SiH2OC(CH3)(CHC(CH3)(O))* → SiH2* + acac* on Mo(321) (acac: acetylacetonate) was studied in rev-vdW-DF2, where its O–Si distance in the transition state, breaking bond equals 2.12 Å, its imaginary frequency of the transition state (magnitude, rigid slab) equals 70 cm^-1, its net Bader charge on the adsorbate in the activated complex equals -1.62 e and its ZPE(TS) − ZPE(reactant state) equals -0.01 eV.
Within DFT-r2SCAN, the Ge–vacancy pair (VC–GeC) in C (Fd-3m) (total spin moment of 2 μB in the 0 charge state and 1 μB in the -1 charge state) (remark: this method missed its lab check) is found to have an acceptor ionization energy (0/−) of 1.52 eV and an acceptor level (0/−) below E_c of 2.84 eV.
Within DD-r²SCAN, Al on Si's site next to interstitial Cu in diamond cubic Si (Fd-3m) (in its lowest form at each charge) is found to have a minimum principal component of the elastic dipole tensor for q = 0 (positive = expansive) of 5.1 eV, an intermediate eigenvalue of the elastic dipole tensor in charge state 0 (positive for lattice expansion) of 5.1 eV and a maximum eigenvalue of the elastic dipole tensor P_ij for q = 0 (positive = expansive) of 7.8 eV.
a regular Al-O bond near the interface of amorphous Al2O3 on amorphous InGaZn4O7 (1.3 Å into the amorphous Al2O3 from interface 2, total charge 0, reaction: among the atoms of Al-O + HF, a step that breaks Ga-O, In-O, Zn-F, Zn-O, O-Al, O-H, Al-O and Al-O and forms In-O, Zn-O, O-Al, O-H, O-Al, Al-O, Al-F and Al-F) was studied in RPBE (remark: one path at one site in one model; not checked against measurements), where its reaction energy ΔE_r (E_FS − E_IS) equals 0.08 eV.
Within r²SCAN+rVV10, the reaction C4H7O2* + H* → nPrCOOH at a full inhibitor layer of butanoic acid (bound by nPrCOOH + OH* → C4H7O2* + H2O; 0.7 per nm²) on methylated amorphous SiO2 as a model for SiOCH, with 2.8 Si–CH3 nm⁻² and 1.4 OH nm⁻² (1.45 nm² periodic slab model) (remark: one patch of a glass that a learned potential made; the saddle may be that of another motion; the slab may have a lower form) is found to have a d_TS(H–O) of the bond formed in the reaction of 4.44 Å, a d_TS(O–Si) of the bond formed in the reaction of 3.84 Å, an O–H separation at the saddle point for the bond that breaks of 0.97 Å, an O–Si separation at the saddle point for the bond that breaks of 1.94 Å, a lower bound on the saddle-point imaginary frequency of 110 cm^-1 and a zero-point correction to the energy barrier (ΔZPE‡) of -0.01 eV.
[Ru(H2O)6]³⁺(aq) + Br⁻(aq) ⇌ [RuBr(H2O)5]²⁺(aq) + H2O was studied in r²SCAN-D4/SMD//B3LYP-D4 with 12 explicit outer waters (remark: the same calculation in ωB97M-V/SMD missed its lab check; the method's mean absolute error on like measurements is 1.9 log units), where its log10 of the association constant at 25 °C equals 1.3.
the gas-phase dissociation SbH2(SMe)⁺ → SbH2⁺ + SMe was studied in ωB97M-V//ωB97X-D3(BJ) (remark: not checked against measurements), where its 0 K dissociation energy equals 2.43 eV.
a free-standing (-101) film of 8 cation layers cut from monoclinic (P21/c) HfO2 (with 1 × (3 O replaced by 2 N) on each face per 35 Å² cell) was studied in r²SCAN+rVV10 (remark: not checked against measurements), where its effective co-ordination number of cation layer 1, counting inwards from each face and averaging the two equals 4.9, its effective co-ordination number of cation layer 2, counting inwards from each face and averaging the two equals 6.3, its effective co-ordination number of cation layer 3, counting inwards from each face and averaging the two equals 6.8 and its effective co-ordination number of cation layer 4, counting inwards from each face and averaging the two equals 6.8.
SiCl2CH3(a) → CH3(a) + SiCl2(a) at the Si-terminated CoSi2(111) surface was studied in harmonic transition-state theory on RPBE//rev-vdW-DF2, where its log10 k_f(200 °C) in s⁻¹ equals 3.1, its log10 k_f(300 °C) in s⁻¹ equals 4.7, its log10 k_f(400 °C) in s⁻¹ equals 5.8 and its log10 of the reverse rate coefficient in s⁻¹ per surface site at 300 °C, for unit coverages of the reacting species equals 5.3.
The etch step (*N)2(*NH)Si(CH3) + HF(g) + H2O(g) → (*N)2(*NH)SiF + CH4(g) + H2O(g) (HF replacing CH3, with H2O as the proton's relay) on β-Si3N4(0001) with 6.0 NH2 and 6.0 NH per nm² (1.50 nm² cell) was studied in HSE06-D3(BJ)//r²SCAN+rVV10, where its theoretical thin-slab bandgap (before the etch step, surface states included) equals 4.18 eV, its E_HOMO (slab, before reaction, vs. vacuum) equals -4.92 eV, its LUMO level of the slab before the etch step (E_vac = 0) equals -0.74 eV, its theoretical thin-slab band gap including surface states after the reaction step and removal of any gaseous product equals 4.36 eV, its highest occupied orbital energy ε_HOMO of the slab relative to E_vac (post-step, any volatile product removed) equals -5.14 eV and its lowest unoccupied orbital energy ε_LUMO of the slab relative to E_vac (post-step, any volatile product removed) equals -0.77 eV.
Within RPBE on r²SCAN+rVV10 geometries, a shorted capacitor of polar (Pca21) HfO2 (001) between Rh(111) electrodes (8 cation planes thick, fcc Rh strained to fit the film, abrupt single-domain model, polarization counted from cubic fluorite) (remark: the same calculation in HSE06 missed its lab check; the electrode is strained by up to 5.8%) is found to have an electron barrier Φ_e at the interface with negative bound polarization charge of 2.37 eV, a φ_Bn at the interface where P points from the film into the electrode of 2.75 eV, a Schottky barrier for holes Φ_Bp (P away from the contact) of 2.24 eV and a p-type Schottky barrier with polarisation pointing towards the interface of 1.85 eV.
Within optB88-vdW//rev-vdW-DF2, the reaction 50/3 CuAl2(s) + [Cu(Me-amd)]2(g) → 8/3 Al4C3(s) + 56/3 CuAl(s) + 4 AlN(s) + 9 H2(g) (Me-amd: N,N'-dimethylacetamidinate) (remark: this method missed its lab check, putting depositions too far uphill) is found to have a ΔE_rxn (electronic) of -17.39 eV, a Gibbs free energy of reaction at 200 °C and 1 bar partial pressure of each gas of -22.45 eV, a Gibbs free energy of reaction at 300 °C and 1 bar partial pressure of each gas of -23.06 eV and a Gibbs free energy of reaction at 400 °C and 1 bar partial pressure of each gas of -23.68 eV.
SiMeCl3 adsorbed on bare anatase TiO2(101) (coverage 0.86 per nm², reacted: split into SiCH3Cl2 (on O and Ti) and Cl (on Ti), 1 Si-Cl bond opened) was studied in RPBE-D3//r²SCAN+rVV10 (remark: not checked against measurements; other products may be lower), where its reactive adsorption energy E_ads vs. gas-phase adsorbate (more negative = stronger binding) equals -1.27 eV.
initially bare α-MoO3(010), after replacing 5.4 O per nm² by 2 F each (1.29 nm² cell) was studied in r²SCAN+rVV10 (remark: a rebuilt layer, which a real surface needn't reach; the slab may be too thin), where its initial-state mean Bader charge of the surface molybdenum atoms that go on to bond 1 added F equals 2.80 e, its post-modification mean Bader charge of surface Mo bound to 1 added F equals 2.83 e, its pre-modification average Mo–O back-bond distance (bonds that remain unbroken) at surface Mo sites that bind 1 added F equals 1.956 Å and its final mean length of surviving Mo–O back bonds at surface Mo coordinated by 1 added F equals 1.949 Å.
Within DFT-r2SCAN, an O atom (neighbours Ga at 1.84 Å (which has 4 O), Ga at 1.86 Å (4 O), In at 2.13 Å (5 O); 5.37 Å from the defect) at an O vacancy holding one H (charge 0; as H on metal; the missing O was bonded to 3 Ga; nearest metals Ga at 1.7 Å, Ga at 1.8 Å, Ga at 2.2 Å, Ga at 3.4 Å and Ga at 3.5 Å) in amorphous InGaO_x (In/Ga = 1/5) (remark: not checked against measurements; a learned potential made the glass; it may ionize in a larger cell; this form is never the stable one in HSE06) is found to have a ¹⁷O Fermi contact term of -122 MHz, an oxygen-17 principal hyperfine parameter A of smallest magnitude of -114 MHz, a ¹⁷O hyperfine principal value (intermediate in magnitude) of -114 MHz and a ¹⁷O hyperfine coupling A_zz (largest-magnitude principal value) of -139 MHz.
F at an interstitial site in low-density amorphous InGaZnO4, ρ = 5.53 g cm⁻³ (site of a twofold-coordinated fluoride anion at charge -1, F–Zn distances of 1.95 and 2.08 Å, Fermi energy at the conduction band edge, with respect to ½F2) was studied in DFT-r2SCAN (remark: a learned potential made the glass; not checked against measurements; one site in one model), where its defect formation energy, q = -1 equals -3.16 eV.
gaseous VOCl2 (name: dichlorooxovanadium) was studied in binary-encounter-Bethe (BEB) theory on Hartree-Fock orbitals with an ωB97M-V threshold (remark: not checked against measurements; its ionization threshold is unsure; Hartree-Fock's electronic state may differ from DFT's), where its maximum of the total ionization cross section σ_ion(E) for electron collisions equals 9.98 Å² and its E(σ_max) for electron-impact ionization equals 79 eV.
Within DFT (LDA), Ruddlesden-Popper Ba3Zr2O7 ((001) film at +2% biaxial strain, space group Cmcm, the ideal Ruddlesden-Popper cell's axes a ≤ b, single domain at 0 K and fixed strain) (remark: not checked against measurements; its symmetry isn't settled) is found to have an average static dielectric constant of 85.4, a static dielectric constant perpendicular to the film of 21.5, a total (electronic + ionic) dielectric constant along a of 117, a static permittivity in the b direction of 117 and a static permittivity ε_c of 21.5.
an isolated Se⁰–Cd⁰ atom pair (lowest state found, E(AB) − E(A) − E(B)) was studied in scalar-relativistic ωB97M-V (remark: not checked against measurements), where its potential energy of interaction with the atoms 0.7 Å apart equals 791.3 eV, its potential energy of interaction with the atoms 0.8 Å apart equals 487.5 eV, its potential energy of interaction with the atoms 0.9 Å apart equals 298.3 eV, its potential energy of interaction with the atoms 1 Å apart equals 182.6 eV, its potential energy of interaction with the atoms 1.1 Å apart equals 113.5 eV and its potential energy of interaction with the atoms 1.2 Å apart equals 71.76 eV.
Within PBE0-D3(BJ)//ωB97X-D3(BJ), gaseous SbH2F (name: fluorodihydridoantimony) (remark: not checked against measurements) is found to have a first vertical ionization energy of 10.25 eV, an adiabatic ionisation energy to the rearranged cation of 9.37 eV, an AEA of 0.44 eV and an anion vertical detachment energy of 1.91 eV.
Within DFT-PBEsol, P migration by the interstitial mechanism in MgO (Fm-3m) (path: the lowest for long-range travel, charge +3) (remark: a rival form or path lies close; not checked against measurements) is found to have a volume of migration, defined as +∂E_m/∂p of 3.3 Å^3, a strain derivative of the migration barrier for biaxial strain in the (001) plane (tensile positive), minimum over orientations of -152 meV/%, a highest slope of migration energy vs. tensile biaxial strain in the (001) plane among hop orientations of 8 meV/%, a min. dE_m/dε over orientations (uniaxial stress ∥ [110], tensile ε > 0) of -102 meV/% and a maximum strain derivative of the migration barrier over orientations, uniaxial stress along [110] (tensile strain positive) of 46 meV/%.
the aqueous cleavage of the Si-O bond of Si(SiH3)3-OH (a cluster model of silicon) by HF with H3O⁺ (3 additional explicit water molecules, 1 M preassociated etchant, direct pathway without adduct formation) was studied in LC-ωPBE-D3(BJ)/SMD//B3LYP-D4 (remark: this method missed its lab check; the change with temperature is unreliable), where its log10 of the Eyring rate constant per bond (s⁻¹) at 80 °C and 1 M preassociated etchant equals 4.3.
Within ωB97M-V//ωB97X-D3(BJ), the reactant complex of the gas-phase abstraction Ir(EtCp)(chd) + H → Ir(cyclo[C(CHCH3)CHCHCHCH])(chd) + H2 (doublet; chd: 1,3-cyclohexadiene) (remark: not checked against measurements) is found to have a relative enthalpy at 298 K (vs. separated reactants) of 0.9 kJ mol⁻¹.
the P6₃mc phase of ZnO with 2.08% of its zinc atoms replaced by germanium (8.8×10²⁰ cm⁻³) (periodic charge-neutral doping, pristine r2SCAN lattice constants, SOC not included) was studied in DFT-r2SCAN (remark: the same calculation in HSE06 missed its lab check), where its Moss–Burstein shift from rigid-band filling of the pure host to the same electron concentration equals 1.648 eV, its electron effective mass from the plasma frequency (undoped host, rigid bands, same n) equals 0.523 m_0 and its unscreened plasma energy E_p for an equal density of conduction electrons in the frozen band structure of the undoped crystal equals 2.16 eV.